Computed values

trigonal LaAlTeO6 in #149 / DFT-r2SCAN / net magnetic moment: 0.00 μB per atom
rhombohedral KMgCrF6 in #166 / r2SCAN+U / volume: 13.3 Å³ per atom
triclinic Li5Mo6O12 in #2 / r2SCAN+U / formation energy: -2.02 eV per atom
orthorhombic Cs3AuTe in #36 / DFT-PBE / formation energy: -0.70 eV per atom
monoclinic Ce4Ni15Al5 in #10 / DFT-r2SCAN (remark: the magnetic order is undecided) / largest atomic moment: 0.48 μB / magnetisation: 0.01 T / size of the spin polarisation at Fermi level: 4 % / lead of parallel spins over the best other order: 0.0 meV per magnetic atom
tetragonal ThNI in #129 / vdW-DF-cx / volume: 25.4 Å³ per atom
FeBr2·2H2O in C2/m / r2SCAN+U+rVV10 / largest atomic moment: 3.42 μB / magnetisation: 0.00 T / lead of parallel spins over the best other order: -2 meV per magnetic atom
rhombohedral Gd3AgGa5 in #155 / DFT-r2SCAN / bulk modulus: 75 GPa
orthorhombic Cs2Na3InTe4 in #21 / DFT-PBE / net magnetic moment: 0.00 μB per atom
KNiO2 in C2/m / r2SCAN+U+rVV10 / largest atomic moment: 1.02 μB / magnetisation: 0.00 T / lead of parallel spins over the best other order: -5 meV per magnetic atom
cubic ScOs(111) slab in #221 / DFT-r2SCAN / surface energy: 2.06 J/m²
tetragonal Na4CrSeCl3 in #129 / DFT-r2SCAN / density: 2.79 g/cm³ / energy above competing phases: 71 meV/atom / cohesive energy: 3.21 eV/atom
cubic Rh2CuSi in #225, compare: mixture / DFT (LDA) / volume in LDA: 12.06 Å³ per atom / formation energy in LDA: -0.580 eV per atom
tetragonal Co5S4Br2 in #115 / r2SCAN+rVV10 / formation energy: -0.52 eV per atom
orthorhombic Li4CoO4 in #63 / DFT-PBE / volume: 10.0 Å³ per atom
B2 TiCo, wavelength: 633, thickness: 10 / DFT-r2SCAN / least plasma energy over polarisations: 4.73 eV / ratio of the second-greatest to the greatest of the three principal plasma energies: 1 / reflectance at 633 nm: 47 % / plasmonic quality −ε1/ε2 at 633 nm: 0.00 / lightness L*: 75 / redness a*: 2